## Bi3Cl4LuO4 (Amm2, orthorhombic)
at 0 K, r²SCAN+D4 results
largest product of refractive index cubed and clamped Pockels coefficient: 43.2 pm/V
max. clamped EO coefficient rij: 4.18 pm/V
clamped (n³r/ε)_max with ε along the field: 2.49 pm/V